Computed values

compound; symmetry; theory; result
TmAl3C3; P63/mmc; r2SCAN meta-GGA; "elastic constant (C11) 381 GPa; elastic constant (C12) 88.1 GPa; elastic constant (C13) 69.1 GPa; elastic constant (C33) 341 GPa; elastic constant (C44) 161 GPa"
orthorhombic barium chromium thorium telluride (Ba2CrThTe7); Pnma; r²SCAN+rVV10; formation energy -1.3 eV/atom
monoclinic yttrium scandium silicide (Y2Sc3Si4); P21/c; r2SCAN meta-GGA; "mean Bader basin volume (Y) 16.5 Å³; mean Bader basin volume (Sc) 11.8 Å³; mean Bader basin volume (Si) 28.8 Å³"
monoclinic Ra2PuO10P2; C2/m; r²SCAN shifted to the HSE06 gap; "onset of direct absorption at 1 per μm 3.30 eV; calculated onset above band gap 0.24 eV; onset of direct absorption at 10 per μm 3.55 eV; direct absorption at 589 nm 0.00 per μm; efficiency of an ideal solar cell 0.5 μm thick by direct absorption 2.4 %"
tetragonal Mg2PtAu intermetallic; P4/mmm; r2SCAN meta-GGA; "reflectance (450 nm) 73 %; reflectance (550 nm) 74 %; reflectance (633 nm) 76 %; reflectance (650 nm) 76 %"
Pd4Ga3; R-3; r2SCAN meta-GGA; "states at the Fermi level per eV per atom of its element (Pd 4d) 0.24; states at the Fermi level per eV per atom of its element (Ga 4s) 0.083; states at the Fermi level per eV per atom of its element (Ga 4p) 0.27"
monoclinic barium strontium lead selenide (Ba2SrPbSe4); P2/m; r²SCAN+rVV10; "nearest neighbours (Pb–Se) 3.14 Å; nearest neighbours (Sr–Se) 3.14 Å; nearest neighbours (Ba–Se) 3.26 Å"
triclinic calcium aluminum phosphide (Ca3AlP3); P-1; r²SCAN+rVV10; calculated band gap 1.9 eV
rhombohedral barium americium tantalum oxide (Ba2AmTaO6); R-3; r2SCAN meta-GGA; "electron density of states mass 3.6 m_e; effective density of conduction states at 300 K 1.7e+20 per cm³; distance to the next conduction band of its spin 1.60 eV; distance to the conduction bottom of the other spin 1.44 eV; hole mass 3.7 m_e; hole density of states mass 6.7 m_e"
orthorhombic Pt2GaSn intermetallic; Pnma; r2SCAN meta-GGA; "field gradient Vzz (Ga) -6.41 ×10²¹ V/m²; field gradient's asymmetry (Ga) 0.06; quadrupole coupling size (Ga) 26.5 MHz; highest NQR line (Ga) 13.3 MHz; field gradient Vzz (Sn) 7.75 ×10²¹ V/m²; field gradient's asymmetry (Sn) 0.19"
BaDy2CoO5; Immm; r²SCAN+U; largest spin moment within a sphere without 4f moments 2.44 μB
monoclinic strontium palladium uranium oxide (Sr2PdUO6); C2/m; r2SCAN meta-GGA; calculated least direct gap with spin-orbit coupling 1.21 eV
Ti4SiPN2; P-6m2; r2SCAN meta-GGA; "mean Bader basin volume (Ti) 8.9 Å³; mean Bader basin volume (Si) 20.7 Å³; mean Bader basin volume (P) 18.4 Å³; mean Bader basin volume (N) 11.6 Å³"
monoclinic Ti3CS3; P21/m; r2SCAN meta-GGA; formation energy -1.4 eV/atom
orthorhombic nickel zinc phosphide (Ni2ZnP); Pnma; r2SCAN meta-GGA; "colour CIELAB (L*) 74; colour CIELAB (a*) 1; colour CIELAB (b*) 4; colour CIELAB (C*) 4"
monoclinic chromium fluoride (CrF4); P21/c; r²SCAN+U+rVV10; net magnetic moment 0.4 μB/atom